[RPBE//rev-vdW-DF2] reaction SiHCl3* → SiCl3* + H* on Si-terminated CoSi2(111) precovered with 3.4 (EtCp) per nm², 1.49 nm² cell (remark: the layer has a lower arrangement that the search missed; the barrier may be too high, as the path starts above the reactants' lowest state; the layer rearranges into a higher form than its reference, and a lower one may exist; the barrier may be too low, as DFT didn't follow the whole path; the reactant is unbound in this method, so this means little): activation energy (Ea) relative to the adsorbed reactant state = 3.01 eV
[r2SCAN+rVV10//rev-vdW-DF2] reaction Ru(acac)2(CO)2* → Ru(acac)2(CO)* + CO* on Al-terminated RuAl(100) precovered with 1.9 CH3CH(CH2)CH3 per nm², 1.61 nm² cell, acac: acetylacetonate (remark: the same calculation in rev-vdW-DF2 missed its lab check on clean surfaces' barriers): activation energy (Ea) relative to the adsorbed reactant state = 0.86 eV, transition-state energy relative to the gas-phase reactant = -3.57 eV
[optB88-vdW//rev-vdW-DF2] elementary step CCF* + * → CF* + C* on Ir(100) (remark: the same calculation in rev-vdW-DF2 missed its lab check): activation energy (Ea) relative to the adsorbed reactant state = 1.05 eV
[r2SCAN+rVV10//rev-vdW-DF2] reaction Cu(P(CH3)3)(acac)* → Cu(P(CH3)3)* + acac* on Al-terminated θ-CuAl2(001) precovered with 8.2 O per nm², 1.83 nm² cell, acac: acetylacetonate (remark: the same calculation in rev-vdW-DF2 missed its lab check on clean surfaces' barriers; the surface itself rearranges; the layer rearranges into a lower form than its reference; it may split as it lands; the layer has a lower arrangement that the search missed; the saddle has no imaginary mode on a rigid slab; counts from the reactant's rearranged layer; the search may have missed a lower arrangement of the layer; the saddle is mainly another motion than the bond's breaking): activation energy (Ea) relative to the adsorbed reactant state = 0.14 eV
[RPBE//rev-vdW-DF2] reaction Mo((CH3)3CN)2Cl2* → Mo((CH3)3CN)2Cl* + Cl* on Mo(110) precovered with 11.4 Si per nm², 1.75 nm² cell (remark: the surface itself rearranges; an adsorbed state may be short-lived; the reactant is unbound in this method, so this means little): activation energy (Ea) relative to the adsorbed reactant state = 0.23 eV
[r2SCAN+rVV10//rev-vdW-DF2] elementary step HCOOH(ad) → CHOH(ad) + O(ad) on acac-modified Rh(111) (ligand density 1.3 nm⁻²), 1.57 nm² cell, acac: acetylacetonate (remark: the same calculation in rev-vdW-DF2 missed its lab check on clean surfaces' barriers; the barrier may be too high, as the path starts above the reactants' lowest state; the slab's lower magnetic state isn't used): activation energy (Ea) relative to the adsorbed reactant state = 1.06 eV, reverse reaction barrier with respect to separately adsorbed products = 1.12 eV
[optB88-vdW//rev-vdW-DF2] HCHO(a) → HCO(a) + H(a) on Ru(0001) precovered with 2.9 trimethylenemethane/nm², 1.02 nm² cell, tmm: trimethylenemethane (remark: the same calculation in rev-vdW-DF2 missed its lab check on clean surfaces' barriers): activation energy (Ea) relative to the adsorbed reactant state = 0.21 eV, transition-state destabilization relative to the clean surface, both energies referenced to the gas (positive = less stable) = 0.40 eV
[rev-vdW-DF2] surface reaction SiCl2N(CH3)2* → N(CH3)2* + SiCl2* on tetragonal MoSi2(110) (Mo/Si termination) (remark: this method missed its lab check): activation energy (Ea) relative to the adsorbed reactant state = 0.95 eV